First-principles data

With DFT-PBEsol, we obtain for RuNiGe2 (P21) a ΔHf of -0.34 eV per atom.
Calculations on Ta2VC3 (No. 71) with DFT-PBE yield a mean density of states in a window of roughly ±0.2 eV centred on EF of 0.422 states/eV per atom.